First-principles data

W_Pu in PuBi (plutonium monobismuthide) (Fm-3m) (site fraction 1/16) was studied in HSE06 hybrid DFT, where its density of states N(E) averaged over approximately E_F ± 0.4 eV equals 0.356 states/eV per atom, its DOS spin polarization near E_F equals 81.45 % and its maximum atom-resolved spin moment equals 5.217 Bohr magnetons. Within DFT (PBEsol), Hf4CoBi2 (I4/mcm) is found to have a density of states N(E) averaged over approximately E_F ± 0.4 eV of 0.757 states/eV per atom, a G_H of 56.30 GPa, a Young's modulus (Voigt–Reuss–Hill average) of 140.4 GPa, a c11 of 156.4 GPa, a c12 of 49.41 GPa and a c13 of 56.90 GPa. Au_Cu (site 1 of 2) in Co11Cu3 (P-6m2) (11.1% Au doping) was studied in r2SCAN+rVV10, where its density of states N(E) averaged over approximately E_F ± 0.4 eV equals 0.745 states/eV per atom, its DOS spin polarization near E_F equals -63.90 %, its net μ_spin per cell equals 59.01 Bohr magnetons and its maximum atom-resolved spin moment equals 1.966 Bohr magnetons. Ag6InGa8 (R-3) was studied in DFT (PBEsol) (remark: doubtful), where its density of states N(E) averaged over approximately E_F ± 0.4 eV equals 0.275 states/eV per atom. Within r2SCAN+SOC, neutral Ag_i in Au6AgSn (P-6m2) (24-atom simulation cell) is found to have a density of states N(E) averaged over approximately E_F ± 0.4 eV of 0.264 states/eV per atom. Ga substituting for Ni (next to 6 Te) in Ni2SbTe3 (P-3m1) (1 in 12) was studied in DFT (PBEsol), where its density of states N(E) averaged over approximately E_F ± 0.4 eV equals 0.514 states/eV per atom. Within DFT (PBEsol), Ga_Zn (site 1 of 3) in Ba2PdZn4Ge3 (C222) (site fraction 1/12) is found to have a density of states N(E) averaged over approximately E_F ± 0.4 eV of 0.287 states/eV per atom. Rh_Ir in CrFe4Ir (F-43m) (site fraction 1/4) was studied in SCAN+rVV10, where its density of states N(E) averaged over approximately E_F ± 0.4 eV equals 0.824 states/eV per atom, its DOS spin polarization near E_F equals 21.45 %, its net μ_spin per cell equals 60.38 Bohr magnetons and its maximum atom-resolved spin moment equals 3.129 Bohr magnetons. Within rVV10, MoSe3 (molybdenum triselenide) (Cmcm) is found to have a density of states N(E) averaged over approximately E_F ± 0.4 eV of 0.613 states/eV per atom, a G_H of 20.59 GPa, a Young's modulus (Voigt–Reuss–Hill average) of 51.75 GPa and a Poisson's ratio ν_H in the Hill approximation of 0.257. Within r2SCAN meta-GGA, Mn5Co6Si (Immm) is found to have a density of states N(E) averaged over approximately E_F ± 0.4 eV of 0.580 states/eV per atom, a DOS spin polarization near E_F of 71.60 % and a maximum atom-resolved spin moment of 3.139 Bohr magnetons. filled skutterudite TbRu4P12 was studied in HSE12, where its density of states N(E) averaged over approximately E_F ± 0.4 eV equals 0.113 states/eV per atom, its DOS spin polarization near E_F equals -2.67 % and its maximum atom-resolved spin moment equals 6.042 Bohr magnetons. Y3IrNi2Al3 (P31m) was studied in HSE06 hybrid DFT, where its density of states N(E) averaged over approximately E_F ± 0.4 eV equals 0.611 states/eV per atom.